Computed values

formula, symmetry, system, theory, remark, result
α-quartz silica, P3221, "zirconium atom occupying a silicon lattice site neighboring a silicon vacancy, charge 0, atom: O with 1 Si at 1.60 Å and 1 Zr at 2.07 Å, 1.7 Å from the defect", r2SCAN, -, ground-state q_Bader(O) -1.48 e; defect-induced change in the Bader charge on oxygen 0.14 e
gas-phase reaction Mg(SMe)2 → Mg(SMe) + SMe, -, -, a collision-limit estimate on CCSD(T)//PBE0-D3(BJ), not checked against measurements, upper bound on log10(k∞/s⁻¹) at 200 °C -16.1; upper bound on log10(k∞/s⁻¹) at 300 °C -10.1; upper bound on log10(k∞/s⁻¹) at 400 °C -5.8
"SiH4* + F* → SiH3* + HF* on Si-terminated RhSi(011) (MnP-type, b < a < c)", -, -, rev-vdW-DF2, "this method missed its lab check; only an estimate, as no saddle converged", activation barrier from reactants adsorbed at infinite separation 0.89 eV
Si (silicon), Fd-3m, "substitutional Sb on the Si site at the (111) intrinsic stacking fault, charge state 0, with its electron or hole retained, as under heavy doping", PBEsol on rescaled r2SCAN geometries (VASP), "not checked against measurements; may be wrong, to judge by measurements", "E_seg at the site nearest the fault plane, negative for binding -0.061 eV"
"O vacancy in an O-enriched stack of amorphous Al2O3 between Mo(110) electrodes, 6.2 extra O per nm²", -, "d = 1.2 Å from the electrode's outermost plane, interface 2, 1 Al + 3 Mo coordination, 8.9×10¹³ cm^-2", r2SCAN, one site in one model; unstable Bader basins, "number of electrons the electrode gains from the defect, from Bader analysis 0.94"
one Re atom on free-standing graphene with a six-atom hole (one ring), -, -, RPBE on r2SCAN+rVV10 geometries, the same calculation in r2SCAN+rVV10 missed its lab check, ΔE_min (ref. adatom on pristine sheet) -8.96 eV
bare (0001)-oriented α-Al2O3 substrate, -, "ordered monolayer of the amine C6H7N (R-NH2 → RNH2*, R = phenyl), grafting density 2.56 molecules/nm², 1 per simulation cell", rev-vdW-DF2, this kind of calculation missed its lab check, "monolayer thickness (top atom of the uncoated surface to top atom of the molecules, excluding H) 4.8 Å"
the reaction cyclo[CH2CH2CH2CHCHCH]* → chd* + H* on Ru(10-15), -, "chd: 1,3-cyclohexadiene", harmonic transition-state theory on optB88-vdW//rev-vdW-DF2, the same calculation in rev-vdW-DF2 missed its lab check on barriers, "log10(k_f/s⁻¹) at 200 °C 11.2; log10(k_f/s⁻¹) at 300 °C 11.6; log10(k_f/s⁻¹) at 400 °C 11.8; log10 k_b (s⁻¹ per site, unit coverages) at 300 °C 6.8"
Ba-substituted polar orthorhombic HfO2 with Ba on 3.12% of cation sites and 1.56% of the O sites vacant to compensate it, -, "(001) film with ε_xx = ε_yy = -2% in the film plane, one Hf31BaO63 SQS supercell, homogeneous reversal, former spacer layers carrying the polarization afterwards and former polar layers acting as spacers", HSE06 on r2SCAN+rVV10 geometries, -, calculated E_gap (at the transition state) 5.74 eV
wurtzite Al0.67Sc0.33N with La on 8.33% of the cation sites, -, "(0001) film at 0% biaxial strain, one quasi-random Al28Sc16La4N48 cell", PBEsol, not checked against measurements, "longitudinal bulk acoustic wave velocity along the c axis, open circuit 7.89 km/s"
gas-phase reaction Al(CH3CH(CH2)CH3)2(acac) → Al(CH3CH(CH2)CH3)(acac) + CH3CH(CH2)CH3, -, acac: acetylacetonate, a collision-limit estimate on ωB97M(2)//PBE0-D3(BJ) with Lindemann falloff, not checked against measurements, "log10 of the upper-bound rate coefficient in s⁻¹ (300 °C, 100 Pa N2 buffer gas) -8.2"
an antiparallel bilayer of PtSe2 in AbC AcB stacking, -, "sites lettered from the bottom, anions in capitals", rev-vdW-DF2 with spin-orbit coupling, not checked against measurements, valence band edge E_v relative to the upper vacuum level (at fractional position 0.24 along the line from Γ to K) -5.152 eV; VBM weight on layer 1 from the bottom 54 %; VBM weight on layer 2 from the bottom 46 %; E_CBM − E_vac(top) at 0.50 of the way from Γ to M -4.725 eV; layer 1 character of the conduction-band minimum (bottom layer = 1) 43 %; layer 2 character of the conduction-band minimum (bottom layer = 1) 57 %
Al-terminated θ-CuAl2(110) / 11 atomic planes of Ta-terminated rock-salt TaN(111) / Al-terminated θ-CuAl2(110) junction, -, "stack listed bottom to top, 3:7:3 surface unit cells, maximum strain 2.1%, twist between close-packed rows of successive crystals 17° then 17°", r2SCAN, an idealized interface; a lower structure may exist, net QTAIM charge per unit area of the lower CuAl2 -2.4 e/nm²; net Bader charge per unit area of the TaN 4.9 e/nm²; net Bader charge per unit area on the top CuAl2 -2.5 e/nm²
two-dimensional SnSe monolayer with the SnS-type lattice, -, structural relaxation initialized in a polar state, r2SCAN+rVV10, not checked against measurements, minimum Sn–Se distance for 5-fold coordinated Sn 2.69 Å; longest Sn-Se distance for 5-coordinate Sn 3.35 Å
single gas-phase pair of neutral Li and Cr atoms, -, "lowest electronic state found, positive when Cr carries the partial positive charge", scalar-relativistic r2SCAN, -, dipole moment at a separation of 2.2 Å -1.68 D
gaseous Te(SiH3)2⁺, -, "doublet, cation of: bis(silyl)tellurium", ωB97X-D3(BJ), -, distance between the central Te atom and a coordinating Si atom 2.544 Å; Si–Te–Si valence angle 90 °
the gas-phase reaction Zr(OMe)3(OEt) → ZrH(OMe)3 + MeCHO, -, -, transition-state theory on CCSD(T)//ωB97M-V, not checked against measurements; the saddle lies below the separated products, log10 of the high-pressure-limit unimolecular rate constant k∞ in s⁻¹ at 200 °C -10.1; log10 of the high-pressure-limit unimolecular rate constant k∞ in s⁻¹ at 300 °C -6.0; log10 of the high-pressure-limit unimolecular rate constant k∞ in s⁻¹ at 400 °C -3.1
BaPd4B (barium palladium boride), Pnma, "at the r2SCAN equilibrium geometry, lattice constants ordered b < a < c", LAK, -, areal ballistic conductance for transport normal to the (001) plane 0.150 ×10¹⁵ S/m²; areal ballistic conductance for transport normal to the (100) plane 0.328 ×10¹⁵ S/m²; areal ballistic conductance for transport normal to the (010) plane 0.232 ×10¹⁵ S/m²; areal ballistic conductance for transport normal to the (110) plane 0.271 ×10¹⁵ S/m²; areal ballistic conductance for transport normal to the (101) plane 0.299 ×10¹⁵ S/m²; areal ballistic conductance for transport normal to the (011) plane 0.222 ×10¹⁵ S/m²
gas-phase reaction GaH3(NMe3) → GaH3 + NMe3, -, -, a collision-limit estimate on PBE0-D3(BJ), not checked against measurements, upper bound on log10(k∞/s⁻¹) at 200 °C 6.2; upper bound on log10(k∞/s⁻¹) at 300 °C 8.1; upper bound on log10(k∞/s⁻¹) at 400 °C 9.4
amorphous InGaZnO4 (cooled at 3 K/ps), -, "In atom (bonded to 6 O; 3.89 Å from the defect) at interstitial H (charge -1; as H on metal; nearest metals Zn at 1.5 Å, Ga at 2.5 Å, Ga at 2.7 Å, In at 2.9 Å and Ga at 3.0 Å)", r2SCAN, "not checked against measurements; a learned potential made the glass; usually not the lowest form at this charge; includes a lasting rearrangement of the glass; without the cell's charged background, about 0.2 eV higher per unit of positive charge; with the core hole its sign may differ", In 1s BE shift (initial state only) vs. mean In BE of the defect-free film 0.01 eV; initial-state In 1s core-level binding energy shift relative to the same atom in the defect-free structure 0.13 eV
loss of NC4H8 from TiCl3(NC4H8) to give TiCl3 in the gas phase, -, ligand: pyrrolidino, B2GP-PLYP-D3(BJ)//ωB97X-D3(BJ), not checked against measurements, energy required to break the bond at T = 0 K 3.43 eV
dissociative electron capture by gaseous NbF4 to give NbF3⁻ and atomic fluorine, -, -, CCSD(T)//ωB97X-D3(BJ), not checked against measurements; a ground state's spin is unsure, reaction threshold energy from thermochemistry at 0 K 4.57 eV
CoSi2 (cobalt disilicide), Fm-3m, "freestanding 1.84-nm-thick (111)-oriented thin film, 18-atomic-layer slab, both surfaces Si-terminated, unrelaxed spacing of 0.77 Å to the subsurface Co layer, ordered N adlayer (8.2 atoms/nm²) on the top surface, T = 300 K, transport along [1-21]", PBEsol on rescaled r2SCAN geometries, not checked against measurements, ballistic conductance per unit width at E − E_F = -0.2 eV 16.4 G₀/nm; ballistic conductance per unit width at E − E_F = -0.1 eV 15.4 G₀/nm; ballistic conductance per unit width at E − E_F = +0.1 eV 14.7 G₀/nm; ballistic conductance per unit width at E − E_F = +0.2 eV 13.6 G₀/nm
"substrate-free Hf0.5Zr0.5O2 film with a thickness of 5 cation layers, cut parallel to the (111) plane of the polar Pca21 crystal", -, "polar axis along c, alternating Hf and Zr planes, 4 HF adsorbed per 45 Å² surface cell on each side", r2SCAN+rVV10, not checked against measurements, ΔE_bulk of the parent phase relative to the m-phase (P21/c) 38.7 meV per cation
wurtzite Al0.67Sc0.33N with 16.7% Y on the cation sublattice, -, "(0001)-oriented film at -3% biaxial strain, single Al24Sc16Y8N48 special quasirandom structure, monodomain", r2SCAN+rVV10, this method missed its lab check, "substrate-clamped piezoelectric constant d33,f in the out-of-plane direction 9.30 pm/V"
interstitial H in a stack of monoclinic HfO2(010) between W(110) electrodes, -, "10.2 Å from the electrode's outer plane at interface 2, in the monoclinic HfO2, 9.4×10¹³ per cm²", r2SCAN, one site in one model, "defect charge q for the Fermi level at that of the electrode -1 e; number of electrons the electrode gains from the defect, from Bader analysis -0.26; Bader effective charge of the H atom (negative = electrons gained) -0.53 e; nearest-neighbor distance of the H atom, to Hf 1.96 Å"
B3-type AlN with Lu at 8.33% cation-site occupancy, -, "0 GPa, Al44Lu4N48 quasirandom supercell, single configuration", r2SCAN+rVV10, not checked against measurements, a-axis lattice parameter 4.426 Å
monoclinic hafnium oxide, P21/c, "osmium atom occupying a hafnium lattice site, μ_tot(q = 0) = 2 μB, μ_tot(q = -1) = 1 μB", HSE06, such energies were too low in their lab check, classical (Franck-Condon) emission energy for radiative electron capture at charge 0 1.33 eV; E_abs for electron photoemission to the conduction band from q = -1 (vertical) 3.01 eV
Si28B6P4O75 model of BPSG with three B and two P for every 14 Si, -, "reaction Si-O + NH3 → Si-NH2 + H-O of one molecule with one Si-O bond, scission of a representative 1.61 Å bond, with 4 O around the attacked silicon and 2 Si subtending 150° at the leaving oxygen", r2SCAN on r2SCAN+rVV10 geometries, "barely checked against measurements; the glass is a bond-switching model; probably about 0.2 eV too low, to judge by coupled cluster on molecules", relative TS energy ΔE_TS (w.r.t. the gas-phase reactant and guest-free glass) 2.08 eV
WSi2, I4/mmm, "Ni on W's site at the stacking fault on (110), with a shift of 1/4[1-11]", r2SCAN, not checked against measurements, "E_seg at the site nearest the fault plane, negative for binding 0.401 eV; ΔE_seg (most favorable site near the fault, negative = segregation favored) -0.384 eV"
C (carbon), Fd-3m, substitutional lanthanum, r2SCAN with HSE06 band edges, not converged with the cell's size; less sure for a partly filled d or f shell; the host's gap may be too narrow; this method missed its lab check, trap level E_t − E_v (0/+1) 2.25 eV; trap depth E_c − E_t (0/+1) 3.04 eV; trap level E_t − E_v (−1/0) 2.91 eV; trap depth E_c − E_t (−1/0) 2.39 eV
amorphous In-Ga-Zn oxide (In:Ga:Zn = 1:1:2), -, "Zn atom (neighbours O at 1.98, 1.99 and 2.01 Å; H at 1.67 Å; nearest metal Zn at 2.73 Å; 1.67 Å from the defect) at an O vacancy holding one H (charge +1; as H on metal; the missing O was bonded to 1 In, 1 Ga and 2 Zn; nearest metals Zn at 1.9 Å, Zn at 1.9 Å, In at 2.3 Å, Ga at 2.9 Å and Ga at 3.6 Å)", r2SCAN, "not checked against measurements; a learned potential made the glass; without the cell's charged background, about 0.2 eV higher per unit of positive charge; with the core hole its sign may differ", Zn 1s BE shift (initial state only) vs. mean Zn BE of the defect-free film 0.71 eV; initial-state Zn 1s core-level binding energy shift relative to the same atom in the defect-free structure 0.64 eV